Calculated properties

Crystal	Space group	Theory	Result
rhombohedral AuPd₂RhBa₆	R3	DFT (r2SCAN)	shortest Ba–Rh bond length 3.06 angstrom; shortest Ba–Pd bond length 3.18 angstrom; shortest Ba–Au bond length 3.32 angstrom
rhombohedral PuK₃Cl₆	R-3	hybrid DFT (HSE06)	theoretical min. direct gap 3.67 eV